Calculated properties

tetragonal ordered Mo0.5W0.5O3 (P4mm), neutral F interstitial defect (F_i), 32-site supercell / DFT-PBEsol (remark: doubtful: the moment doesn't fit the electron count, so bands are partly filled on this k-mesh) / net spin moment of the cell: 0.778 μB / largest spin moment on one atom: 0.457 μB
VCo5 (C2/m) / DFT (r2SCAN) (remark: doubtful) / calculated band gap: 0.00 eV
cubic GeRh2Zn (Fm-3m), neutral Ge vacancy (VGe), 32-site supercell / DFT (LDA) / density of states within about 0.4 eV of the Fermi level: 0.279 states/eV per atom
tetragonal Co2FePt (I-4m2) / DFT-PBEsol / density of states within about 0.2 eV of the Fermi level: 0.923 states/eV per atom / mean Fermi velocity: 3.169 10⁵ m/s / spin polarisation near the Fermi level: -49.57 % / shear modulus (Hill average): 103.9 GPa / Young's modulus (Hill average): 271.2 GPa / elastic constant C11: 302.0 GPa
tetragonal Au4Ba2MgZn3 (P-4m2), neutral Au vacancy (VAu) (site 3 of 3), 30-site supercell / r2SCAN+D3(BJ) / density of states within about 0.4 eV of the Fermi level: 0.481 states/eV per atom
CdHfF6 (Fm-3m), (001) surface, 4.2 Å film / rev-vdW-DF2 (remark: doubtful: it includes the strain energy of another functional's geometry) / surface energy: 0.38 J/m2
trigonal OSc6Sn2 (P-3m1), (0001) surface, slab thickness = 10.2 Å / DFT (r2SCAN) / work function: 3.83 eV
ScNb2Si2 (P4/mbm), (100) surface, 6.9 Å film / BEEF-vdW / work function: 4.11 eV